CaAl₂O₄ (calcium aluminum oxide) [#11] was studied in SevenNet-l3i5+D3(BJ) (machine-learned potential), where its ΔE_f equals -3.1 eV atom⁻¹. When CaAl2O4 (orthorhombic) is measured, the formation enthalpy is -2326 kJ/mol, or -3.444 eV/atom.

Al3PAs2 [P-3m1] was studied in PBEsol+D3, where its ΔE_f equals -0.3 eV atom⁻¹.

Mg₂HgZnSe₄ (magnesium mercury zinc selenide) [#160] was studied in PET-OMat-S (machine-learned potential), where its ΔE_f equals -0.8 eV atom⁻¹.

TiPtO₄ (titanium platinum oxide) [#44] was studied in r2SCAN+D3(BJ), where its ΔE_f equals -2.0 eV atom⁻¹.

La3NiN3 [P4/mmm] was studied in MACE-MPA-0 (machine-learned potential), where its ΔE_f equals -1.2 eV atom⁻¹.

C₂H₆Cl₅TaTe [#36] was studied in r2SCAN+rVV10, where its ΔE_f equals -0.8 eV atom⁻¹.

Co₂O₃ (cobalt oxide) [#206] was studied in OFR2, where its ΔE_f equals -1.2 eV atom⁻¹.

Within MACE-MPA-0+D3(BJ) (machine-learned potential), HfZr₃S₆Se₂ [#166] is found to have a ΔE_f of -1.6 eV atom⁻¹.

Li₂PbSnS₂Se₂ [#3] (P2-ordered, unlike-pair fraction 44%) was studied in hybrid DFT (HSE06), where its ΔE_f equals -0.8 eV atom⁻¹.

Ir₂CoNiAl₄ intermetallic [#99] was studied in AM05 (remark: doubtful: it includes the strain energy of another functional's geometry), where its ΔE_f equals -0.8 eV atom⁻¹.

Within DFT (PBEsol), Fe₄PtPd₃ intermetallic [#123] is found to have a ΔE_f of -0.1 eV atom⁻¹.

SnGe2Br6 [C2/m] was studied in rev-vdW-DF2, where its ΔE_f equals -0.9 eV atom⁻¹.

Within DFT (r2SCAN), VCu₈ intermetallic [#139] (remark: not the ground state) is found to have a ΔE_f of 0.1 eV atom⁻¹.

Within DFT (r2SCAN), CsRbNiC₂ (cesium rubidium nickel carbide) [#187] is found to have a ΔE_f of 0.0 eV atom⁻¹.

Within DFT (PBEsol), HfW₃O₈ (hafnium tungsten oxide) [#21] is found to have a ΔE_f of -2.2 eV atom⁻¹.

VWMoSe₆ (vanadium tungsten molybdenum selenide) [#156] was studied in r2SCAN+rVV10, where its ΔE_f equals -0.7 eV atom⁻¹.